Rb2AuCl (Cmcm) was studied in r²SCAN+rVV10, where its volume per atom equals 35.3 Å³/atom. Within r2SCAN meta-GGA, Y3GeSe2 (Immm) is found to have a G-modulus of 51.3 GPa, a Young modulus of 126 GPa, a Poisson's ratio (μ) of 0.23, a theoretical density of 5.59 g/cm^3, an incompressibility K of 76.3 GPa and an A_U of 0.68. Within r2SCAN meta-GGA, Sr6CeO8 (Fm-3m) is found to have an n-type DOS effective mass of 31 m0, an effective density of states in the conduction band at 300 K of 4.3e+21 cm^-3, an energy offset of the second conduction band from the first of 0.35 eV, a hole effective mass m_h* of 5.4 m0, a m*_DOS,h of 22 m0 and an effective valence band density of states (300 K) of 2.7e+21 cm^-3. Li2CuF6 (Pnnm) was studied in r2SCAN meta-GGA, where its formation energy from the elements equals -2.16 eV atom⁻¹. Within r2SCAN meta-GGA, BaLaAl4 (F-43m) is found to have a formation energy from the elements of -0.36 eV atom⁻¹. LiY2Te3 (Immm) was studied in r²SCAN+rVV10, where its Y 4d electron count per atom (filled states) equals 2.1, its Te 5s electron count per atom (filled states) equals 1.7, its mean energy of the filled tellurium 5s states measured from the Fermi level equals -12.35 eV, its Te 5p electron count per atom (filled states) equals 4.7 and its mean energy of the filled tellurium 5p states measured from the Fermi level equals -3.97 eV. Y5MgAg6 (Immm) was studied in r2SCAN meta-GGA, where its CIE 1976 lightness equals 72, its a* equals 5, its colour coordinate b* equals 5 and its CIELAB chroma C* equals 7. Within r2SCAN meta-GGA, NbV2Ge6 (C222) is found to have a G-modulus of 112 GPa, a Young modulus of 268 GPa, a Poisson's ratio (μ) of 0.19, a theoretical density of 7.71 g/cm^3, an incompressibility K of 145 GPa and an A_U of 0.04. La3CoBi (I4/mcm) was studied in r²SCAN+rVV10, where its ρλ along the worst axis equals 33.6 ×10⁻¹⁶ Ω m². NaMnVO4 (Pnma) was studied in r²SCAN+U, where its mean Bader basin volume V_Bader of Na equals 8.3 Å3, its mean Bader basin volume V_Bader of Mn equals 10.2 Å3, its mean Bader basin volume V_Bader of V equals 7.5 Å3 and its mean Bader basin volume V_Bader of O equals 15.1 Å3. Within r²SCAN+U shifted to the HSE06 gap, MgGaVO4 (Imma) is found to have an E_onset (direct absorption, α = 1/μm) of 3.32 eV, a computed absorption onset relative to the band gap of 0.29 eV, an E_onset (direct absorption, α = 10/μm) of 5.34 eV, a direct absorption coefficient at 589 nm of 0.00 per μm and a limiting efficiency of a 0.5-micrometre-thick solar cell based on the direct absorption spectrum of 1.6 %. YIrGa4Al (P4/mmm) was studied in r2SCAN meta-GGA, where its volume per atom equals 18.1 Å³/atom. Within r2SCAN meta-GGA, Ca5Zn4Ge (P4/mmm) is found to have a C11 of 55.5 GPa, a C12 of 31.8 GPa, a C13 of 29.4 GPa, a C33 of 58.4 GPa, a C44 of 35.6 GPa and a C66 of 34.4 GPa. Ba4YPt3O12 (C2/m) was studied in r2SCAN meta-GGA (remark: metallic, and in good metals electrons carry most of the heat), where its K/μ equals 2.75, its v_l equals 4.57 km s⁻¹, its shear sound velocity equals 2.26 km s⁻¹, its average speed of sound equals 2.54 km s⁻¹, its characteristic Debye temperature Θ equals 306 K and its theoretical minimum κ_L equals 0.83 W/m·K. Sn2P5O15 (Pc) was studied in r2SCAN meta-GGA, where its magnetic moment equals 0.00 μB per atom. SrErInCl6 (P-31c) was studied in r²SCAN+rVV10, where its ab-plane effective electron mass equals 2.6 m0 and its electron effective mass along [001] equals 0.97 m0. Within r2SCAN meta-GGA, NbCoSi (Pnma) is found to have a magnitude of the Co quadrupole coupling constant of 23.4 MHz, a highest Co NQR frequency of 5.02 MHz, a V_zz at the Si nucleus of 1.19 ×10²¹ V/m² and a η_Q(Si) of 0.69. C9H8N4O2S (P-1) was studied in r²SCAN+rVV10, where its C 2p electron count per atom (filled states) equals 2.6, its occupied C 2p band centre relative to the VBM equals -5.22 eV, its H 1s electron count per atom (filled states) equals 0.6, its occupied H 1s band centre relative to the VBM equals -6.30 eV, its O 2p electron count per atom (filled states) equals 4.3 and its occupied O 2p band centre relative to the VBM equals -4.11 eV. CsCeReN4 (P21/m) was studied in r2SCAN meta-GGA, where its formation energy from the elements equals -0.79 eV atom⁻¹. Y2Sc4Ga3C3 (C2/c) was studied in r2SCAN meta-GGA, where its magnetic polarization J equals 0.058 T and its electron spin polarisation at ε_F equals -31 %. Within r2SCAN meta-GGA, CuPdF4 (Pc) is found to have a volume per atom of 12.6 Å³/atom. Within r²SCAN+rVV10 shifted to the HSE06 gap, tetragonal silver tetraiodomercurate is found to have a RI (long-wavelength limit) of 2.28, an electronic dielectric constant of 5.18, an index of refraction n for 589 nm light of 2.52, a birefringence Δn at long wavelengths of 0.008, a Δn(589 nm) of 0.001 and an E_onset (direct absorption, α = 1/μm) of 2.24 eV. Fr2PdF4 (P4/mmm) was studied in r2SCAN meta-GGA, where its conduction-band effective mass equals 5.30 m0. Within r2SCAN meta-GGA, Sr8CuAg2 (Cm) is found to have a computed band gap of 0.00 eV.